Computed values

## LaB6 (Pm-3m), -2.4% biaxial strain in the (001) plane
WC results
DOS within ~0.2 eV of EF: 0.123 states/eV per atom

## Ru2Rh (P-3m1)
PBEsol results
mean atomic volume: 13.4 Å^3/atom